Computed values

formula; symmetry; system; measured; theory; remark; result
Pt₂AgCu₃; #123; -; -; DFT-PBEsol; -; bulk elastic modulus 190 GPa
Zr₂Ti₂BiSb; #107; -; -; DFT-PBEsol; -; V/N 20.6 Å^3/atom
Sc8ZrN6; R-3; at 4.5 GPa; -; r2SCAN+SOC; -; theoretical Eg 0.00 eV
V₂MoIr₉; #123; -; -; DFT-PBEsol; -; theoretical Eg 0.00 eV
Bi2SO5; P1; -; -; rMS-RPBEl; -; electron effective mass 0.76 m_0
CoWS₂Se₂; #164; -; -; r2SCAN+rVV10; -; "theoretical density 7.339 g/cm^3; ⟨dNN⟩ 2.392 Å; a 3.324 Å; cell length c 10.99 Å; average Co-site bond length (6 nearest neighbors) 2.239 Å"
CaAl2As2; R-3m; -; -; DFT-r2SCAN; -; theoretical min. direct gap 1.437 eV
PbZn4Te5; I4/mmm; -; -; DFT-HSE06; doubtful: it includes the strain energy of another functional's geometry; ΔHf -0.24 eV/atom
Sr2ScAuO6; Fm-3m; -; -; SCAN; -; V/N 12.9 Å^3/atom
Hf₅RhRu₄; #123; (001)-plane biaxial strain: +2%; -; LAK; doubtful; density of electronic states g(E) within roughly 0.2 eV on either side of the Fermi level 0.282 states/eV per atom
MnAu₂Sn; #225; -; -; MS2; -; "density of electronic states g(E) within roughly 0.2 eV on either side of the Fermi level 0.263 states/eV per atom; mean Fermi speed 9.382 10⁵ m/s; spin polarization near the Fermi level -37.69 %; maximum spin magnetic moment on a single atom 4.030 Bohr magnetons"
La₃Cu₄Ga₄; #217; -; -; WC; doubtful: it includes the strain energy of another functional's geometry; ΔHf -0.38 eV/atom
Pt₂FeNi₂Si₂; #12; parallel spins; -; DFT (LDA); -; maximum spin magnetic moment on a single atom 1.418 Bohr magnetons
C₄H₆O₂Se₂; #2; with the lattice vectors of C₄H₆O₂S₂; -; rVV10; -; orientationally averaged effective hole mass (harmonic average) 2.171 m_0
BaRuO3; P21/m; -; -; DFT (LDA); -; theoretical Eg 0.64 eV
Fe₂PdAl₂B₂; #65; -; -; DFT-PBEsol; -; V/N 10.4 Å^3/atom
LiNaAl₂Se₄; #121; -; -; PET-MAD-S 1.6 (machine-learned potential); -; "G_Hill 14.03 GPa; VRH-averaged elastic modulus E 37.57 GPa; second-order elastic constant C11 54.80 GPa; second-order elastic constant C12 41.53 GPa; second-order elastic constant C13 25.31 GPa; second-order elastic constant C33 57.03 GPa"
Y3ScO6; R3; -; -; DFT-r2SCAN; -; V/N 13.7 Å^3/atom
Au₃Cu; #221; -; Au3Cu (phase not stated): formation enthalpy = -16.1 kJ/mol (298 K); MACE-MPA-0 (machine-learned potential); -; ΔHf -0.01 eV/atom
CuAg6Sb2; P-62m; -; -; SG4; doubtful; density of electronic states g(E) within roughly 0.2 eV on either side of the Fermi level 0.322 states/eV per atom
RbClF₆; #166; -; -; SevenNet-0 (machine-learned potential); doubtful: it relaxed to a cell whose proportions differ from the given one's by over 8%; ΔHf -1.22 eV/atom
Zr₅Se₈; #166; -; -; WC; doubtful: it includes the strain energy of another functional's geometry; ΔHf -1.46 eV/atom
Ba₂CuO₂Cl₂; #139; -; -; GAM; -; density of electronic states g(E) within roughly 0.2 eV on either side of the Fermi level 0.135 states/eV per atom
PtPd₃Ge₄; #6; applied [100]–[010] shear of +2.25%; -; DFT-r2SCAN; -; "⟨dNN⟩ 2.489 Å; shortest Pt–neighbor distance in the first coordination shell 2.484 Å; maximum first-shell bond length around platinum 3.010 Å"